Simulation summary

We ran r2SCAN+rVV10 on K2NaCdCl5 (Cmc21) and found that its electron effective mass for density of states calculations is 0.52 mₑ, its conduction band effective density of states N<sub>c</sub> at room temperature is 9.3e+18 per cm³, its energy distance from the lowest conduction band to the next is 0.42 eV, its hole eff. mass is 8.0 mₑ, its valence-band density-of-states effective mass is 11 mₑ and its effective density of states for holes at room temperature is 9.7e+20 per cm³. In the lab, CuGaSe2 (I-42d) shows a band gap of 1.63 eV (chalcopyrite, 298 K). We ran hybrid DFT (HSE06) on chalcopyrite CuGaSe<sub>2</sub> (I-42d, no. 122) and found that its calculated energy band gap is 1.35 eV. When TiRhIrCu (F-43m, no. 216) is calculated with DFT (r2SCAN), the volume is 13.7 Å^3/atom. We ran DFT (r2SCAN) on Sr4Pd3Si (Pmm2) and found that its volume is 28.3 Å^3/atom. When Cs<sub>2</sub>MgGeO<sub>4</sub> (Pc, no. 7) is calculated with DFT (r2SCAN), the Mg-site V<sub>zz</sub> is -0.132 ×10²¹ V/m², the η of the EFG at Mg is 0.66, the Mg quadrupolar coupling magnitude is 0.636 MHz, the highest Mg NQR frequency is 0.178 MHz, the Ge-site V<sub>zz</sub> is -0.32 ×10²¹ V/m² and the η of the EFG at Ge is 0.68. We ran r2SCAN+rVV10 on BaLa<sub>5</sub>S<sub>6</sub> (C2/m, no. 12) and found that its real permittivity ε′ at 633 nm is -1.3 and its optical dielectric constant (imaginary part, 633 nm) is 1.8. We ran DFT (r2SCAN) on La<sub>2</sub>IrZn (Amm2, no. 38) and found that its avg. Bader charge (La) is 1.28 e, its avg. Bader charge (Ir) is -1.85 e and its avg. Bader charge (Zn) is -0.71 e. We ran DFT (r2SCAN) on La8PtZn2 (C2/m) and found that its Im ε<sub>inter</sub> at ħω = 3 eV is 8.4 and its Im ε<sub>inter</sub> at ħω = 5 eV is 5.7. We ran DFT (r2SCAN) on MgAgAu<sub>2</sub> (Fm-3m, no. 225) and found that its distance between the nearest silver and gold atoms is 2.83 Å and its distance between the nearest magnesium and gold atoms is 2.83 Å. We ran DFT (r2SCAN) on PtSbS (Pca2<sub>1</sub>, no. 29) and found that its D(E<sub>F</sub>) with spin-orbit interaction is 0.23 per eV per atom. When CdSe (I4/m) is calculated with r2SCAN + SOC, the spin splitting ΔE<sub>VB</sub> is 0.00 meV, the k-linear spin-splitting coefficient of the valence band is 0.00 eV Å, the conduction-band spin splitting Δ<sub>c</sub> is 0.00 meV and the spin-splitting coefficient α for conduction electrons is 0.00 eV Å. We ran DFT (r2SCAN) on HoPtSi (Pnma, no. 62) (remark: metallic, and in good metals electrons carry most of the heat) and found that its electronic thermal conductivity from the Wiedemann–Franz law at room temperature is 23 W m⁻¹ K⁻¹, its Pugh's ductility index (B/G) is 2.09, its longitudinal speed of sound is 4.50 km s⁻¹, its shear-wave speed c<sub>s</sub> is 2.43 km s⁻¹, its average speed of sound is 2.71 km s⁻¹, its Debye temperature θ<sub>D</sub> is 307 K and its κ<sub>ph</sub>,min is 0.75 W m⁻¹ K⁻¹.